Relaxed structures from a DFT study of the reaction Al(CH3)2Cl* → Al(CH3)Cl* + CH3* on Al-terminated γ-TiAl(110) precovered with 17.5 F per nm²

They can include metastable forms and reference structures, such as a clean host or a free molecule. Learned potentials proposed many of the starting structures, and made any amorphous part.

A slab (Al48F24Ti36), relaxed in rev-vdW-DF2 with the first 48 atoms held:
108
Lattice="12.1905 0 0 -4.0635 11.2331 0 0 0 27.5" pbc="T T F"
Al 0 1.404 6
Al 4.064 1.404 6
Al 8.127 1.404 6
Al 0 4.212 6
Al 4.064 4.212 6
Al 8.127 4.212 6
Al 0 7.021 6
Al 4.064 7.021 6
Al 8.127 7.021 6
Al 0 9.829 6
Al 4.064 9.829 6
Al 8.127 9.829 6
Ti 2.032 0 7.404
Ti 6.095 0 7.404
Ti 10.159 0 7.404
Ti 2.032 2.808 7.404
Ti 6.095 2.808 7.404
Ti 10.159 2.808 7.404
Ti -2.032 5.617 7.404
Ti 2.032 5.617 7.404
Ti 6.095 5.617 7.404
Ti -2.032 8.425 7.404
Ti 2.032 8.425 7.404
Ti 6.095 8.425 7.404
Al 0 1.404 8.808
Al 4.064 1.404 8.808
Al 8.127 1.404 8.808
Al 0 4.212 8.808
Al 4.064 4.212 8.808
Al 8.127 4.212 8.808
Al 0 7.021 8.808
Al 4.064 7.021 8.808
Al 8.127 7.021 8.808
Al 0 9.829 8.808
Al 4.064 9.829 8.808
Al 8.127 9.829 8.808
Ti 2.032 0 10.212
Ti 6.095 0 10.212
Ti 10.159 0 10.212
Ti 2.032 2.808 10.212
Ti 6.095 2.808 10.212
Ti 10.159 2.808 10.212
Ti -2.032 5.617 10.212
Ti 2.032 5.617 10.212
Ti 6.095 5.617 10.212
Ti -2.032 8.425 10.212
Ti 2.032 8.425 10.212
Ti 6.095 8.425 10.212
Al 4.08 1.386 11.58
Al 8.122 1.41 11.626
Al 4.082 4.215 11.602
Al 8.086 4.188 11.603
Al 4.107 7.015 11.599
Al 8.103 7.018 11.605
Al -0.004 9.79 11.65
Al 4.081 9.836 11.613
Al 8.104 9.852 11.603
Al 0.01 1.421 11.662
Al -0.001 4.203 11.702
Al -0.009 7.001 11.685
Ti 6.086 0.04 12.897
Ti 2.145 2.759 12.891
Ti 10.116 2.788 12.948
Ti 10.026 5.546 12.942
Ti 2.169 8.369 12.931
Ti -2.009 11.213 12.929
Ti 6.095 11.216 12.929
Ti 2.15 5.606 12.953
Ti 6.109 5.631 13.019
Ti -2.174 8.433 12.956
Ti 6.028 2.817 13.06
Ti 6.103 8.454 13.079
Al -0.132 6.955 14.425
Al 0.079 9.737 14.434
F 2.465 1.416 14.507
F 10.165 1.404 14.648
Al 0.074 4.042 14.626
F 1.909 4.135 14.579
F 9.5 4.194 14.559
F -1.97 6.977 14.598
F 2.611 7.018 14.581
F -2.628 9.85 14.586
F 1.915 9.777 14.562
Al 4.346 1.401 14.99
Al 7.657 4.204 15.099
Al 4.458 7.042 15.102
Al 7.736 9.889 15.063
Al 7.125 1.415 15.173
Al 4.887 4.121 15.215
Al 7.232 7.087 15.249
Al 4.95 9.8 15.181
F 0.027 5.603 15.647
F 0.026 8.322 15.637
F 0.09 0.336 15.731
F -0.216 10.976 15.714
F 3.994 11.217 15.776
Al 11.438 1.931 15.874
F 8.141 2.658 16.015
F 3.947 5.489 15.958
F 8.179 5.728 16.001
F 3.875 2.832 16.058
F 8.187 8.409 16.082
F 3.951 8.563 16.058
F 5.787 1.185 16.327
F 6.216 4.191 16.418
F 5.886 7.031 16.432
F 6.287 10.084 16.351
F 10.745 1.913 17.381
